Relaxed structures from a DFT study of Se on S's site in free-standing monolayer SnS (puckered)

They can include metastable forms and reference structures, such as a clean host or a free molecule. Learned potentials proposed many of the starting structures, and made any amorphous part.

A slab (S49SeSn50, charge +1, net moment 1 μB), relaxed in HSE06:
100
Lattice="19.8228 0 0 0 22.1929 0 0 0 19" pbc="T T F"
Sn 4.034 4.513 7.925
Sn 19.735 4.516 7.946
Sn 11.889 4.434 8.046
Sn 7.98 4.461 8.005
Sn 15.807 4.45 8.018
Sn 3.973 22.178 8.046
Sn 15.855 0.009 8.116
S 1.972 2.752 8.096
Sn 3.956 8.904 8.053
Sn 7.923 8.882 8.092
Sn 11.892 8.906 8.081
Sn 15.849 8.89 8.087
Sn 19.816 8.905 8.056
Sn 3.964 13.31 8.118
Sn 7.93 13.307 8.131
Sn 15.856 13.312 8.14
Sn 19.816 13.311 8.121
Sn -0.002 17.719 8.136
Sn 3.974 17.703 8.119
Sn 0.003 22.166 8.093
Sn 7.932 22.177 8.084
Sn 11.893 22.166 8.099
Sn 11.886 13.284 8.163
Sn 7.932 17.733 8.15
Sn 15.855 17.742 8.167
Sn 11.896 17.757 8.163
S 9.915 2.7 8.45
S 17.815 2.739 8.411
S 5.974 2.75 8.361
S 5.911 7.111 8.416
S 17.852 7.13 8.425
S 1.979 7.15 8.404
S 9.91 7.164 8.449
S 13.87 7.158 8.45
S 13.861 2.698 8.458
S 9.897 11.533 8.517
S 1.978 11.567 8.486
S 5.951 11.572 8.5
S 13.88 11.552 8.52
S 17.832 11.568 8.504
S 1.979 15.986 8.525
S 5.959 15.978 8.524
S 17.837 16 8.544
S 9.9 20.44 8.513
S 1.999 20.46 8.49
S 5.919 20.469 8.52
S 13.891 20.454 8.528
S 17.857 20.465 8.52
S 9.916 16.017 8.552
S 13.874 16.012 8.557
Sn 2.062 2.417 10.543
S 3.874 4.807 10.495
S 0.05 4.852 10.501
S 7.922 4.941 10.543
S 15.851 4.943 10.549
S 7.908 0.527 10.594
S 11.883 0.487 10.618
S 15.865 0.543 10.631
S 3.93 0.671 10.568
S 11.887 4.935 10.567
S 0.003 9.326 10.591
S 3.956 9.331 10.587
S 7.887 9.284 10.631
S 11.89 9.326 10.625
S 15.879 9.302 10.625
S 3.963 13.761 10.65
S 3.975 18.197 10.641
S -0.001 13.762 10.652
S 7.934 13.766 10.661
S 11.888 13.753 10.688
S 15.855 13.77 10.671
S 0.015 18.234 10.661
S 7.911 18.244 10.676
S 15.872 18.247 10.694
S 11.893 18.264 10.686
Se 0.072 0.596 10.767
Sn 6.001 2.344 10.905
Sn 1.967 6.647 10.915
Sn 5.942 6.639 10.922
Sn 17.84 6.65 10.935
Sn 9.913 2.236 10.982
Sn 13.846 2.24 10.993
Sn 17.734 2.405 10.962
Sn 9.922 6.674 10.973
Sn 13.853 6.678 10.974
Sn 9.887 11.037 11.035
Sn 13.886 11.046 11.039
Sn 1.979 11.069 11.006
Sn 5.927 11.063 11.019
Sn 17.85 11.061 11.022
Sn 2.006 19.94 11.022
Sn 5.94 19.947 11.04
Sn 9.906 19.993 11.045
Sn 17.85 19.962 11.038
Sn 1.983 15.493 11.051
Sn 5.944 15.496 11.051
Sn 9.909 15.496 11.071
Sn 13.872 15.497 11.075
Sn 17.844 15.495 11.066
Sn 13.876 19.995 11.058

A slab (S49SeSn50, charge +2), relaxed in HSE06:
100
Lattice="19.8228 0 0 0 22.1929 0 0 0 19" pbc="T T F"
S 1.976 2.757 7.742
Sn 4.101 4.541 7.916
Sn 19.658 4.548 7.879
Sn 11.884 4.377 8.111
Sn 8.036 4.5 8.097
Sn 15.741 4.468 8.073
Sn 0.024 8.911 8.129
Sn 3.952 8.913 8.144
Sn 0.002 22.134 8.147
Sn 3.98 22.14 8.084
Sn 7.944 8.886 8.182
Sn 15.841 8.889 8.166
Sn 11.895 8.968 8.173
Sn 0 13.311 8.239
Sn 3.969 13.312 8.239
Sn 3.976 17.671 8.248
Sn 7.934 22.141 8.197
Sn 11.894 22.117 8.222
Sn 15.856 22.173 8.222
Sn 11.899 13.239 8.349
Sn 7.912 13.323 8.282
Sn 15.889 13.32 8.282
Sn 0.002 17.683 8.26
Sn 7.953 17.699 8.317
Sn 11.902 17.736 8.335
Sn 15.844 17.702 8.332
S 6.028 2.801 8.41
S 17.758 2.784 8.437
S 1.99 7.124 8.457
S 5.889 7.091 8.505
S 17.893 7.095 8.464
S 9.906 2.678 8.56
S 13.862 2.668 8.558
S 9.947 7.218 8.564
S 13.842 7.212 8.55
S 1.982 11.569 8.601
S 5.961 11.564 8.634
S 17.837 11.553 8.631
S 1.993 20.451 8.569
S 9.858 11.498 8.667
S 13.939 11.507 8.666
S 1.983 15.946 8.665
S 5.965 15.955 8.686
S 9.942 15.969 8.738
S 13.861 15.962 8.745
S 17.835 15.972 8.701
S 5.9 20.45 8.671
S 9.897 20.401 8.66
S 13.9 20.422 8.674
S 17.889 20.461 8.682
Sn 2.006 2.598 10.141
S 3.65 4.496 10.533
S 0.235 4.571 10.462
S 3.803 0.859 10.555
S 11.894 4.9 10.631
S 7.971 5.04 10.643
S 15.81 5.028 10.612
S 7.88 0.522 10.693
S 11.882 0.47 10.742
S 15.896 0.554 10.722
S 15.982 9.166 10.744
S 0.03 9.31 10.674
S 3.941 9.331 10.685
S 11.905 9.387 10.749
Se 0.202 0.82 10.792
S 7.809 9.174 10.763
S 0 13.727 10.784
S 3.969 13.727 10.783
S 15.871 13.749 10.827
S 7.932 13.753 10.825
S 0.034 18.21 10.786
S 3.954 18.183 10.771
S 7.905 18.22 10.843
Sn 1.942 6.531 10.949
S 11.893 13.626 10.893
S 15.888 18.229 10.86
S 11.899 18.261 10.855
Sn 5.976 2.395 10.967
Sn 17.725 2.489 11.012
Sn 6.171 6.92 11.023
Sn 17.659 6.861 10.978
Sn 9.898 2.208 11.099
Sn 13.852 2.215 11.104
Sn 9.999 6.671 11.089
Sn 13.791 6.678 11.075
Sn 17.907 11.038 11.142
Sn 1.981 11.077 11.126
Sn 5.881 11.062 11.149
Sn 2.007 19.942 11.115
Sn 13.917 11.038 11.178
Sn 9.912 11.06 11.179
Sn 1.985 15.464 11.197
Sn 5.934 15.481 11.217
Sn 17.864 15.476 11.228
Sn 5.933 19.923 11.191
Sn 17.865 19.927 11.199
Sn 9.905 19.987 11.202
Sn 13.884 19.993 11.214
Sn 13.883 15.44 11.258
Sn 9.915 15.451 11.254

A slab (S49SeSn50, charge -1, net moment 1 μB), relaxed in HSE06:
100
Lattice="19.8228 0 0 0 22.1929 0 0 0 19" pbc="T T F"
Sn -0.001 8.831 8.017
Sn 3.98 8.844 8.029
Sn 15.833 8.839 8.022
Sn 7.933 8.869 8.039
Sn 11.865 8.865 8.034
Sn -0.002 13.282 8.001
Sn 3.982 13.291 8.013
Sn 7.933 13.306 8.026
Sn 11.866 13.301 8.02
Sn 15.831 13.286 8.005
Sn -0.001 17.741 8.042
Sn 3.993 17.732 8.035
Sn 11.862 17.747 8.046
Sn 15.82 17.726 8.026
Sn 7.934 0.003 8.086
Sn 11.866 -0.001 8.082
Sn 3.982 4.411 8.067
Sn 7.934 4.434 8.077
Sn 11.867 4.43 8.074
Sn 15.829 4.409 8.061
Sn 19.819 4.394 8.09
Sn 7.936 17.751 8.052
Sn 3.983 22.188 8.094
Sn 15.827 22.181 8.086
Sn 19.82 22.153 8.111
S 13.856 2.668 8.45
S 1.979 7.101 8.405
S 5.949 7.098 8.414
S 9.901 7.095 8.419
S 13.858 7.104 8.407
S 17.833 7.104 8.401
S 1.981 11.549 8.373
S 5.944 11.535 8.387
S 9.902 11.525 8.391
S 13.864 11.54 8.379
S 17.832 11.551 8.367
S 1.979 16 8.384
S 5.957 15.968 8.393
S 9.902 15.968 8.401
S 13.85 15.973 8.385
S 17.833 16.003 8.379
S 1.993 20.426 8.44
S 5.949 20.424 8.44
S 9.902 20.413 8.44
S 13.858 20.428 8.433
S 17.818 20.427 8.434
S 1.988 2.671 8.474
S 5.952 2.662 8.455
S 9.903 2.658 8.453
S 17.821 2.676 8.469
S 3.948 9.331 10.542
S 11.894 9.343 10.547
S 15.86 9.328 10.535
S 19.814 9.321 10.531
S 3.948 13.757 10.531
S 7.921 13.758 10.544
S 11.892 13.755 10.537
S 15.859 13.753 10.522
S 19.813 13.75 10.519
S 15.837 18.157 10.548
S 15.833 0.445 10.61
S 3.973 0.451 10.617
S 7.927 0.454 10.607
S 11.886 0.451 10.603
S 3.957 4.912 10.579
S 7.922 4.915 10.59
S 11.889 4.914 10.586
S 15.849 4.912 10.574
S 19.813 4.889 10.602
S 7.917 9.345 10.553
S 3.971 18.161 10.556
S 7.923 18.192 10.574
S 11.888 18.189 10.568
S 19.813 18.179 10.571
Se 19.81 0.383 10.771
Sn 9.908 6.647 10.944
Sn 1.959 6.673 10.93
Sn 5.927 6.659 10.938
Sn 13.883 6.667 10.932
Sn 17.841 6.678 10.926
Sn 1.956 11.097 10.894
Sn 5.918 11.08 10.909
Sn 9.909 11.076 10.914
Sn 13.894 11.087 10.901
Sn 17.844 11.101 10.888
Sn 1.957 15.521 10.899
Sn 5.92 15.5 10.912
Sn 9.91 15.483 10.919
Sn 13.892 15.506 10.904
Sn 17.842 15.525 10.894
Sn 13.889 19.925 10.943
Sn 17.827 19.937 10.946
Sn 5.939 2.193 10.974
Sn 9.911 2.188 10.971
Sn 13.875 2.198 10.969
Sn 2.042 2.273 10.999
Sn 17.754 2.278 10.995
Sn 1.971 19.932 10.952
Sn 5.922 19.92 10.95
Sn 9.908 19.922 10.953

A slab (S49SeSn50, charge -1, net moment 1 μB), relaxed in HSE06:
100
Lattice="19.8228 0 0 0 22.1929 0 0 0 19" pbc="T T F"
Sn 3.962 4.402 8.029
Sn 7.955 4.415 8.035
Sn 3.961 8.84 8.003
Sn 19.794 8.849 8.026
Sn 7.957 8.856 8.007
Sn 11.91 8.875 8.037
Sn 3.962 13.281 7.995
Sn 7.957 13.286 8.001
Sn 11.912 13.309 8.031
Sn 15.842 13.314 8.043
Sn 19.794 13.295 8.019
Sn 3.97 17.716 8.011
Sn 7.958 17.729 8.021
Sn 7.956 22.17 8.045
Sn 11.91 -0.002 8.077
Sn 15.841 0.005 8.111
Sn 11.91 4.435 8.065
Sn 15.84 4.432 8.077
Sn 19.796 4.409 8.085
Sn 15.843 8.87 8.05
Sn 11.91 17.749 8.053
Sn 15.834 17.748 8.061
Sn 19.796 17.743 8.053
Sn 3.962 22.169 8.059
Sn 19.793 22.154 8.11
S 1.982 2.675 8.448
S 5.955 2.678 8.405
S 9.922 2.664 8.424
S 1.972 7.111 8.389
S 5.954 7.117 8.372
S 9.923 7.107 8.399
S 13.874 7.098 8.421
S 17.831 7.098 8.421
S 9.924 11.535 8.384
S 13.88 11.533 8.406
S 17.83 11.544 8.401
S 1.973 11.554 8.37
S 5.95 11.551 8.358
S 1.972 15.997 8.382
S 5.961 15.982 8.363
S 9.923 15.977 8.393
S 13.868 15.962 8.413
S 17.831 15.987 8.413
S 1.984 20.423 8.426
S 5.951 20.434 8.398
S 9.922 20.417 8.42
S 13.871 2.659 8.454
S 17.823 2.666 8.477
S 13.877 20.416 8.451
S 17.818 20.41 8.462
S 3.975 4.905 10.541
S 7.922 4.9 10.548
S 0.01 9.328 10.541
S 3.965 9.322 10.518
S 7.918 9.33 10.523
S 3.966 13.749 10.513
S 7.921 13.747 10.518
S 0.011 13.76 10.538
S 11.883 13.76 10.55
S 3.988 18.155 10.531
S 7.921 18.184 10.542
S 3.991 0.441 10.579
S 7.923 0.441 10.565
S 11.877 0.454 10.596
S 15.839 0.468 10.631
S 0.012 4.898 10.595
S 11.881 4.911 10.579
S 15.853 4.92 10.59
S 11.888 9.341 10.554
S 15.864 9.34 10.566
S 15.863 13.77 10.562
S 0.014 18.189 10.578
S 11.88 18.197 10.574
S 15.841 18.176 10.582
Se 0.015 0.4 10.763
Sn 5.948 2.22 10.925
Sn 9.881 2.199 10.942
Sn 13.862 6.649 10.943
Sn 2.003 6.678 10.913
Sn 5.943 6.681 10.895
Sn 9.884 6.653 10.921
Sn 17.862 6.656 10.943
Sn 1.999 11.1 10.888
Sn 5.933 11.1 10.878
Sn 9.886 11.082 10.904
Sn 13.874 11.072 10.926
Sn 17.865 11.081 10.919
Sn 2.003 15.525 10.898
Sn 5.933 15.525 10.882
Sn 9.883 15.497 10.91
Sn 13.872 15.495 10.932
Sn 17.865 15.507 10.929
Sn 2.02 19.94 10.939
Sn 9.88 19.937 10.935
Sn 5.933 19.952 10.911
Sn 13.851 2.19 10.974
Sn 2.089 2.283 10.976
Sn 17.783 2.265 11.005
Sn 13.867 19.916 10.963
Sn 17.855 19.916 10.975

A slab (S49SeSn50), relaxed in HSE06:
100
Lattice="19.8228 0 0 0 22.1929 0 0 0 19" pbc="T T F"
Sn 3.965 4.426 8.039
Sn 7.931 4.43 8.019
Sn 11.894 4.428 8.02
Sn 15.86 4.424 8.037
Sn 0 8.86 8.021
Sn 3.96 8.864 8.014
Sn 7.929 8.871 7.997
Sn 11.896 8.872 7.994
Sn 15.865 8.863 8.011
Sn 0.002 13.311 8.019
Sn 3.959 13.309 8.013
Sn 7.927 13.304 7.997
Sn 11.897 13.302 7.995
Sn 15.866 13.309 8.009
Sn 3.969 17.744 8.032
Sn 7.93 17.742 8.019
Sn 11.894 17.742 8.017
Sn 15.856 17.746 8.03
Sn 7.929 22.183 8.039
Sn 11.895 22.184 8.037
Sn 3.967 0.001 8.072
Sn 15.86 0 8.074
Sn 0.002 4.419 8.081
Sn 0.002 17.761 8.054
Sn 0.002 22.169 8.101
S 5.953 2.7 8.429
S 9.912 2.696 8.415
S 13.873 2.697 8.429
S 1.98 7.126 8.416
S 5.946 7.136 8.395
S 9.913 7.143 8.388
S 13.877 7.137 8.394
S 17.845 7.125 8.416
S 1.98 11.572 8.402
S 5.941 11.574 8.389
S 9.912 11.568 8.379
S 13.885 11.573 8.384
S 17.845 11.573 8.399
S 1.979 16.018 8.421
S 5.952 16.001 8.399
S 9.912 16.007 8.394
S 13.872 16.002 8.396
S 17.846 16.02 8.418
S 9.911 20.447 8.415
S 5.947 20.451 8.433
S 13.877 20.452 8.43
S 1.989 2.693 8.476
S 17.835 2.692 8.474
S 1.998 20.443 8.459
S 17.829 20.441 8.46
S 7.938 4.933 10.536
S 11.888 4.932 10.536
S 0 9.354 10.54
S 3.966 9.356 10.533
S 7.93 9.36 10.517
S 11.896 9.361 10.514
S 15.859 9.356 10.529
S 0 13.788 10.542
S 3.967 13.786 10.535
S 7.933 13.778 10.519
S 11.893 13.777 10.517
S 15.858 13.787 10.531
S 7.936 18.214 10.543
S 11.888 18.215 10.54
S 3.995 0.491 10.594
S 7.94 0.476 10.56
S 11.883 0.474 10.559
S 15.83 0.487 10.596
S 0 4.924 10.595
S 3.979 4.937 10.553
S 15.845 4.94 10.552
S 0.002 18.228 10.583
S 3.989 18.198 10.555
S 15.834 18.199 10.553
Se 0 0.431 10.756
Sn 9.912 2.218 10.938
Sn 1.989 6.668 10.941
Sn 5.965 6.676 10.92
Sn 9.913 6.671 10.913
Sn 13.862 6.676 10.919
Sn 17.834 6.67 10.941
Sn 1.983 11.091 10.922
Sn 5.949 11.093 10.91
Sn 9.913 11.096 10.902
Sn 13.876 11.094 10.907
Sn 17.84 11.091 10.92
Sn 1.986 15.517 10.938
Sn 5.953 15.518 10.92
Sn 9.913 15.509 10.914
Sn 13.872 15.518 10.917
Sn 17.838 15.518 10.935
Sn 5.958 19.942 10.948
Sn 13.867 19.944 10.945
Sn 9.913 19.952 10.934
Sn 5.975 2.22 10.953
Sn 13.848 2.217 10.953
Sn 2.07 2.277 11.005
Sn 17.753 2.279 11.006
Sn 2.002 19.936 10.976
Sn 17.822 19.936 10.977

A slab (S49SeSn50, charge -2), relaxed in HSE06:
100
Lattice="19.8228 0 0 0 22.1929 0 0 0 19" pbc="T T F"
Sn 7.924 13.269 7.469
Sn 11.892 13.274 7.471
Sn 15.861 13.309 7.548
Sn 11.855 17.641 7.465
Sn 7.92 17.695 7.532
Sn 0.004 13.336 7.608
Sn 3.969 13.301 7.561
Sn 15.831 17.758 7.612
Sn 7.948 8.776 7.712
Sn 11.897 8.781 7.727
Sn 4.012 8.852 7.724
Sn 3.949 17.818 7.687
Sn 15.869 8.818 7.77
Sn 0.024 8.867 7.79
S 9.863 15.866 7.786
S 13.838 15.92 7.819
Sn 19.818 17.861 7.764
Sn 7.916 0.043 7.902
S 5.925 11.547 7.94
S 9.891 11.535 7.882
S 13.91 11.547 7.927
S 5.906 16.01 7.895
Sn 11.885 22.185 7.872
S 1.975 11.581 7.994
S 17.859 11.589 7.997
S 1.987 16.06 8.007
S 17.86 16.051 7.967
Sn 15.811 22.049 7.979
Sn 0.013 4.299 8.104
Sn 7.856 4.373 8.082
Sn 11.989 4.357 8.074
S 13.766 20.326 8.056
S 5.972 20.466 8.141
S 9.89 20.481 8.092
Sn 3.939 0.037 8.153
Sn 15.964 4.354 8.202
S 5.954 7.096 8.223
S 9.929 7.05 8.214
Sn 3.803 4.311 8.269
S 13.889 7.109 8.258
S 17.869 7.149 8.309
S 2.025 7.202 8.269
S 17.796 20.304 8.282
Sn 19.774 22.173 8.252
S 9.925 2.702 8.413
S 1.969 20.431 8.361
S 13.987 2.641 8.553
S 5.86 2.654 8.588
S 17.913 2.697 8.817
S 1.814 2.686 9.051
S 7.908 13.774 9.962
S 11.873 13.754 9.955
S 15.843 13.832 10.039
S 7.958 18.048 10.032
S 11.802 17.981 9.966
S 0.001 13.836 10.11
S 3.981 13.802 10.059
S 15.703 17.997 10.113
S 3.998 9.487 10.201
S 7.954 9.453 10.164
S 11.883 9.48 10.176
S 15.859 9.475 10.237
S 4.035 18.143 10.213
S 0.009 9.513 10.261
Sn 9.915 15.542 10.337
S 0.004 18.106 10.306
S 11.879 0.336 10.424
Sn 9.913 11.245 10.433
Sn 5.978 15.55 10.419
Sn 13.849 15.605 10.373
S 7.989 0.358 10.455
S 7.941 4.995 10.547
S 11.914 4.98 10.545
S 0.071 5.305 10.511
Sn 2.019 11.247 10.531
Sn 6 11.227 10.482
Sn 13.845 11.248 10.47
Sn 17.832 11.254 10.533
Sn 1.998 15.558 10.506
Sn 17.808 15.596 10.479
Sn 9.913 19.706 10.543
S 15.649 22.105 10.49
S 15.865 5.12 10.644
Sn 13.876 19.836 10.588
S 4.147 0.073 10.661
S 3.987 5.148 10.655
Sn 5.929 19.965 10.658
Sn 9.928 6.721 10.765
Sn 6.004 6.817 10.783
Sn 13.845 6.787 10.813
Sn 2.088 6.991 10.829
Sn 1.996 19.818 10.837
Sn 17.833 19.916 10.833
Sn 9.953 2.075 10.883
Sn 17.766 6.948 10.852
Se 19.66 22.105 10.906
Sn 5.911 1.918 11.045
Sn 14.007 1.851 10.992
Sn 18.146 2.195 11.337
Sn 1.158 3.041 11.535

A slab (S49SeSn50, charge +2), relaxed in rev-vdW-DF2:
100
Lattice="20.2639 0 0 0 21.2164 0 0 0 19" pbc="T T F"
S 2.013 2.509 7.784
Sn 4.174 4.404 7.914
Sn 20.123 4.405 7.916
Sn 4.071 0.02 8.014
Sn 8.124 0.045 8.127
Sn 20.253 0.01 8.075
Sn 8.172 4.33 8.062
Sn 12.148 4.285 8.106
Sn 16.132 4.328 8.057
Sn 0.01 8.608 8.083
Sn 4.035 8.606 8.086
Sn 12.151 8.595 8.149
Sn 4.072 16.985 8.14
Sn 12.157 0.025 8.161
Sn 16.186 0.072 8.153
Sn 8.124 8.576 8.172
Sn 16.18 8.58 8.168
Sn 4.054 12.798 8.162
Sn 8.079 12.815 8.202
Sn 16.238 12.819 8.214
Sn 20.261 12.804 8.166
Sn -0.001 16.999 8.162
Sn 8.128 17.012 8.233
Sn 12.16 17.048 8.244
Sn 16.195 17.021 8.249
Sn 12.159 12.777 8.303
S 6.118 2.569 8.397
S 18.189 2.569 8.441
S 2.024 6.787 8.41
S 10.133 2.494 8.516
S 14.168 2.498 8.521
S 6.012 6.703 8.464
S 18.284 6.714 8.452
S 10.143 6.802 8.542
S 14.162 6.801 8.536
S 2.022 10.994 8.535
S 2.039 19.471 8.46
S 6.059 19.477 8.548
S 18.247 19.477 8.543
S 10.088 10.943 8.602
S 6.092 11.002 8.572
S 14.23 10.955 8.605
S 18.225 11 8.575
S 2.027 15.211 8.565
S 6.11 15.201 8.585
S 10.163 15.21 8.643
S 14.161 15.206 8.648
S 18.222 15.224 8.605
S 10.125 19.455 8.588
S 14.197 19.466 8.599
Sn 2.053 2.439 10.223
S 0.238 4.391 10.536
S 3.889 0.648 10.584
S 3.786 4.36 10.553
S 16.175 4.694 10.644
S 8.066 0.416 10.689
S 12.149 0.385 10.736
S 16.235 0.438 10.719
S 12.149 4.617 10.68
S 8.116 4.676 10.652
S 0.013 8.855 10.674
S 4.036 8.866 10.675
S 0.005 13.094 10.748
S 4.047 13.09 10.744
S 4.071 17.327 10.71
S 0.021 17.374 10.736
Se 0.175 0.597 10.805
S 7.989 8.747 10.778
S 16.315 8.753 10.773
S 12.158 8.89 10.756
S 8.108 13.104 10.791
S 16.221 13.11 10.805
S 8.084 17.366 10.815
S 12.16 17.392 10.821
S 16.233 17.373 10.834
S 12.157 13.007 10.893
Sn 6.097 2.3 10.993
Sn 18.131 2.383 11.044
Sn 2.002 6.447 10.976
Sn 6.218 6.567 11.02
Sn 18.103 6.562 11.008
Sn 10.116 2.179 11.1
Sn 14.163 2.185 11.107
Sn 10.169 6.419 11.113
Sn 14.117 6.436 11.107
Sn 2.025 10.671 11.114
Sn 6.011 10.677 11.142
Sn 18.297 10.672 11.143
Sn 2.031 14.9 11.145
Sn 6.085 19.134 11.116
Sn 18.24 19.146 11.106
Sn 2.064 19.154 11.061
Sn 10.135 10.664 11.165
Sn 14.179 10.658 11.168
Sn 6.062 14.899 11.169
Sn 10.112 14.882 11.214
Sn 14.205 14.884 11.216
Sn 18.26 14.899 11.183
Sn 10.137 19.187 11.174
Sn 14.172 19.193 11.183

A slab (S49SeSn50, charge +1, net moment 1 μB), relaxed in r2SCAN+rVV10:
100
Lattice="19.7938 0 0 0 21.7673 0 0 0 19" pbc="T T F"
Sn 3.958 0 8.038
Sn 15.839 0.001 8.039
Sn 0 4.357 8.003
Sn 3.96 4.358 7.967
Sn 7.921 4.361 7.958
Sn 11.875 4.36 7.96
Sn 15.835 4.357 7.97
Sn 0.001 8.722 8.019
Sn 3.957 8.725 8.013
Sn 7.918 8.729 8.003
Sn 11.878 8.728 8.002
Sn 15.839 8.724 8.013
Sn 0.001 13.062 7.995
Sn 3.955 13.06 7.988
Sn 7.917 13.056 7.974
Sn 11.879 13.056 7.974
Sn 15.841 13.06 7.988
Sn 3.962 17.427 8.031
Sn 7.918 17.429 8.021
Sn 11.877 17.428 8.02
Sn 15.834 17.428 8.031
Sn 7.916 21.759 8.005
Sn 11.878 21.76 8.006
Sn 0.001 17.44 8.052
Sn 0.002 21.74 8.052
S 1.984 2.628 8.442
S 5.943 2.63 8.406
S 9.898 2.625 8.398
S 13.853 2.628 8.409
S 17.812 2.627 8.445
S 1.979 6.99 8.439
S 5.938 6.996 8.423
S 9.898 6.999 8.419
S 13.857 6.995 8.423
S 17.817 6.99 8.439
S 1.978 11.327 8.44
S 5.934 11.327 8.428
S 9.898 11.321 8.421
S 13.861 11.327 8.427
S 17.818 11.327 8.44
S 5.944 15.686 8.429
S 9.898 15.694 8.426
S 13.851 15.686 8.428
S 1.977 15.699 8.451
S 17.819 15.7 8.45
S 1.993 20.026 8.505
S 5.935 20.037 8.478
S 9.897 20.033 8.462
S 13.86 20.038 8.476
S 17.804 20.025 8.504
S 7.926 0.467 10.535
S 11.869 0.466 10.536
S 0.001 4.808 10.538
S 3.971 4.818 10.503
S 7.924 4.81 10.495
S 11.871 4.81 10.496
S 15.825 4.818 10.505
S 3.961 9.161 10.545
S 7.918 9.163 10.534
S 11.878 9.163 10.534
S 15.834 9.161 10.544
S 0.001 13.507 10.532
S 3.962 13.506 10.524
S 7.922 13.5 10.509
S 11.874 13.5 10.509
S 15.834 13.507 10.523
S 3.982 0.485 10.568
S 15.814 0.484 10.57
S 0.001 9.158 10.551
S 3.983 17.828 10.567
S 7.923 17.848 10.559
S 11.872 17.849 10.558
S 15.812 17.828 10.567
S 0.002 17.853 10.595
Se 0.001 0.428 10.71
Sn 5.966 2.211 10.942
Sn 9.898 2.207 10.933
Sn 13.83 2.21 10.945
Sn 2.062 2.275 10.983
Sn 17.735 2.272 10.986
Sn 1.986 6.544 10.973
Sn 5.954 6.546 10.958
Sn 9.897 6.541 10.954
Sn 13.842 6.546 10.958
Sn 17.81 6.544 10.973
Sn 1.981 10.894 10.978
Sn 5.941 10.899 10.967
Sn 9.898 10.899 10.961
Sn 13.855 10.899 10.966
Sn 17.814 10.894 10.977
Sn 1.984 15.231 10.979
Sn 5.943 15.234 10.96
Sn 9.898 15.228 10.956
Sn 13.853 15.234 10.96
Sn 17.812 15.231 10.979
Sn 2 19.561 11.042
Sn 5.947 19.575 11.011
Sn 9.897 19.586 10.998
Sn 13.849 19.576 11.009
Sn 17.796 19.561 11.04

A slab (S49SeSn50, charge +1, net moment 1 μB), relaxed in rev-vdW-DF2:
100
Lattice="20.2639 0 0 0 21.2164 0 0 0 19" pbc="T T F"
Sn 4.054 0.067 8.038
Sn 8.105 0.059 8.007
Sn 12.159 0.059 8.007
Sn 16.212 0.069 8.042
Sn 0.002 4.311 8.045
Sn 4.055 4.312 8.008
Sn 8.106 4.311 8.004
Sn 12.156 4.312 8.005
Sn 16.21 4.314 8.01
Sn 0 8.561 8.046
Sn 4.053 8.56 8.041
Sn 8.108 8.56 8.032
Sn 12.159 8.561 8.032
Sn 16.213 8.561 8.042
Sn 8.107 12.796 8.048
Sn 12.16 12.798 8.046
Sn 4.059 17.029 8.04
Sn 8.107 17.037 8.033
Sn 12.157 17.036 8.033
Sn 16.207 17.032 8.037
Sn 0.001 0.053 8.085
Sn 0.001 12.802 8.064
Sn 4.052 12.798 8.056
Sn 16.213 12.799 8.056
Sn 0.001 17.037 8.053
S 2.028 2.505 8.398
S 6.081 2.506 8.369
S 10.132 2.503 8.361
S 14.185 2.506 8.367
S 18.237 2.505 8.396
S 2.026 6.753 8.39
S 6.079 6.751 8.376
S 10.134 6.751 8.373
S 14.187 6.75 8.377
S 18.238 6.753 8.391
S 2.026 10.989 8.411
S 6.081 10.987 8.401
S 10.134 10.98 8.396
S 14.184 10.988 8.402
S 18.24 10.989 8.41
S 2.027 15.226 8.418
S 6.089 15.217 8.398
S 10.132 15.228 8.399
S 14.178 15.219 8.397
S 18.238 15.227 8.416
S 2.038 19.458 8.399
S 6.078 19.472 8.391
S 10.133 19.471 8.383
S 14.188 19.473 8.391
S 18.229 19.463 8.405
S 4.068 0.394 10.624
S 8.111 0.381 10.587
S 12.154 0.382 10.587
S 16.197 0.393 10.626
S 0.001 4.636 10.621
S 4.065 4.641 10.588
S 8.111 4.627 10.582
S 12.155 4.627 10.584
S 16.201 4.639 10.589
S 0 8.865 10.62
S 4.057 8.868 10.615
S 8.107 8.863 10.606
S 12.16 8.863 10.606
S 16.208 8.869 10.614
S 0.001 13.107 10.636
S 4.057 13.105 10.629
S 8.113 13.101 10.62
S 12.153 13.102 10.618
S 16.209 13.105 10.628
S -0.001 17.347 10.635
S 4.083 17.325 10.617
S 12.155 17.349 10.611
S 16.182 17.326 10.614
S 8.111 17.35 10.611
Se 0.001 0.348 10.804
Sn 6.103 2.197 10.942
Sn 10.132 2.198 10.933
Sn 14.161 2.199 10.94
Sn 2.111 2.27 10.975
Sn 18.152 2.272 10.973
Sn 6.096 6.447 10.953
Sn 10.132 6.439 10.951
Sn 14.169 6.449 10.955
Sn 18.237 6.45 10.969
Sn 2.031 6.451 10.968
Sn 2.03 10.674 10.991
Sn 6.085 10.675 10.983
Sn 10.134 10.675 10.979
Sn 14.182 10.675 10.985
Sn 18.235 10.674 10.99
Sn 2.031 14.91 10.996
Sn 6.082 14.914 10.979
Sn 10.134 14.907 10.979
Sn 14.183 14.915 10.979
Sn 18.235 14.909 10.994
Sn 2.046 19.132 10.968
Sn 18.215 19.135 10.975
Sn 6.091 19.156 10.963
Sn 10.132 19.162 10.957
Sn 14.174 19.155 10.962
